* A15 V3Sb, Sn at the Sb position, 1 out of 8: GGA-PBEsol substitution energy 0.6 eV
* NiScMg (Cmcm, orthorhombic), (001) facet, 3.8-Å-thick slab: GGA-PBEsol density of states within about 0.2 eV of the Fermi level 0.885 states/eV per atom
* δ-SnAu, Ti at the Sn position, doped with 12.5% titanium: r2SCAN meta-GGA density of states within about 0.4 eV of the Fermi level 0.490 states/eV per atom
* SnAg2Te3 (Fdd2, orthorhombic), (010) facet, 13.5-Å-thick slab: HISS calculated smallest direct gap 1.190 eV
* Ag2RhF8 (C2/m, monoclinic), (100) facet, 14.5-Å-thick slab: SevenNet-0 (machine-learned potential) surface energy 0.2 J/m²
* GaNi4Zr (F-43m, cubic), Pb at the Ga position, 1 out of 4: HSE06 hybrid DFT density of states within about 0.4 eV of the Fermi level 0.595 states/eV per atom
* CuLa2LiO2S2 (P-4m2, tetragonal), Cd at the Cu position, 1 out of 4: MACE-MPA-0 (machine-learned potential) substitution energy 0.6 eV
* Mn3TeO8 (P2, monoclinic), neutral O vacancy (site 3 of 4), supercell of 24 atoms: r2SCAN meta-GGA mean outward shift of the defect site's first shell of neighbours 0.018 Å, largest shift of a host atom 0.172 Å